Simulation summary

| compound | symmetry | method | result |
|---|---|---|---|
| ScMnSn | P-62m | DFT (r2SCAN) | states at the Fermi level per eV per atom of its element (Sc 3d) 0.98; states at the Fermi level per eV per atom of its element (Mn 3d) 0.66; states at the Fermi level per eV per atom of its element (Sn 5s) 0.008; states at the Fermi level per eV per atom of its element (Sn 5p) 0.10 |
| Ta-Fe-Ir compound TaFe2Ir | P4/mmm | DFT (r2SCAN) | states at the Fermi level per eV per atom of its element (Ta 5d) 0.43; states at the Fermi level per eV per atom of its element (Fe 3d) 0.71; states at the Fermi level per eV per atom of its element (Ir 5d) 0.28 |
| Hf-Ni-Rh compound Hf2Ni3Rh3 | Pmmm | DFT (r2SCAN) | states at the Fermi level per eV per atom of its element (Hf 5d) 0.21; states at the Fermi level per eV per atom of its element (Ni 3d) 0.39; states at the Fermi level per eV per atom of its element (Rh 4d) 0.40 |
| Ti-V-Mo compound Ti4V2Mo5 | P-1 | DFT (r2SCAN) | states at the Fermi level per eV per atom of its element (Ti 3d) 1.08; states at the Fermi level per eV per atom of its element (V 3d) 1.09; states at the Fermi level per eV per atom of its element (Mo 4d) 0.58 |
| ordered BaGe0.5Si1.5 | Fmmm | DFT (r2SCAN) | states at the Fermi level per eV per atom of its element (Ba 5d) 0.43; states at the Fermi level per eV per atom of its element (Ge 4s) 0.17; states at the Fermi level per eV per atom of its element (Ge 4p) 0.34; states at the Fermi level per eV per atom of its element (Si 3p) 0.35 |
| Ba-Ag-Zn compound Ba4AgZn3 | Pmm2 | DFT (r2SCAN) | states at the Fermi level per eV per atom of its element (Ba 5d) 1.28; states at the Fermi level per eV per atom of its element (Ag 4d) 0.038; states at the Fermi level per eV per atom of its element (Zn 3d) 0.006 |
| calcium palladium germanide (Ca2Pd3Ge2) | Pmma | DFT (r2SCAN) | states at the Fermi level per eV per atom of its element (Ca 3d) 0.25; states at the Fermi level per eV per atom of its element (Pd 4d) 0.28; states at the Fermi level per eV per atom of its element (Ge 4s) 0.024; states at the Fermi level per eV per atom of its element (Ge 4p) 0.58 |
| Cr3(PO4)4 | Cccm | r²SCAN+U+rVV10 | states at the Fermi level per eV per atom of its element (Cr 3d) 0.71; states at the Fermi level per eV per atom of its element (P 3p) 0.010; states at the Fermi level per eV per atom of its element (O 2p) 0.30 |
| Y-Mg-Ag-Au compound YMg2AgAu4 | R-3m | DFT (r2SCAN) | states at the Fermi level per eV per atom of its element (Y 4d) 0.82; states at the Fermi level per eV per atom of its element (Ag 4d) 0.043; states at the Fermi level per eV per atom of its element (Au 5d) 0.059 |
| Zr2MnNi9 | P4/mmm | DFT (r2SCAN) | states at the Fermi level per eV per atom of its element (Zr 4d) 0.22; states at the Fermi level per eV per atom of its element (Mn 3d) 0.25; states at the Fermi level per eV per atom of its element (Ni 3d) 0.37 |
| PtAg2Au6 | C2/m | DFT (r2SCAN) | states at the Fermi level per eV per atom of its element (Pt 5d) 0.44; states at the Fermi level per eV per atom of its element (Ag 4d) 0.047; states at the Fermi level per eV per atom of its element (Au 5d) 0.092 |
| Sc-Ni-Rh-In compound ScNiRh4In2 | P4/mmm | DFT (r2SCAN) | states at the Fermi level per eV per atom of its element (Sc 3d) 0.11; states at the Fermi level per eV per atom of its element (Ni 3d) 0.81; states at the Fermi level per eV per atom of its element (Rh 4d) 0.25; states at the Fermi level per eV per atom of its element (In 5s) 0.007; states at the Fermi level per eV per atom of its element (In 5p) 0.071 |
| ordered MgZr1.5Ti0.5C | P3m1 | DFT (r2SCAN) | states at the Fermi level per eV per atom of its element (Zr 4d) 0.93; states at the Fermi level per eV per atom of its element (Ti 3d) 1.07; states at the Fermi level per eV per atom of its element (C 2p) 0.13 |
| Mg-Pd-Ag compound Mg8PdAg2 | C2/m | DFT (r2SCAN) | states at the Fermi level per eV per atom of its element (Pd 4d) 0.12; states at the Fermi level per eV per atom of its element (Ag 4d) 0.022 |
| Cu3ZnGa | Cmcm | DFT (r2SCAN) | states at the Fermi level per eV per atom of its element (Cu 3d) 0.097; states at the Fermi level per eV per atom of its element (Zn 3d) 0.011; states at the Fermi level per eV per atom of its element (Ga 4s) 0.077; states at the Fermi level per eV per atom of its element (Ga 4p) 0.49 |
| Ti6AuGa5 | Immm | DFT (r2SCAN) | states at the Fermi level per eV per atom of its element (Ti 3d) 0.72; states at the Fermi level per eV per atom of its element (Au 5d) 0.11; states at the Fermi level per eV per atom of its element (Ga 4s) 0.012; states at the Fermi level per eV per atom of its element (Ga 4p) 0.14 |